Computed values

monoclinic WMo2S4Se2 (space group Cm, no. 8) by PBE+D3(BJ) -> formation energy -0.87 eV per atom
rhombohedral Sb2STe2 (space group R3m, no. 160), two-dimensional (2D) nanosheet, 1-layer-thick film by BLYP (remark: doubtful: it includes the strain energy of another functional's geometry) -> formation energy -0.03 eV per atom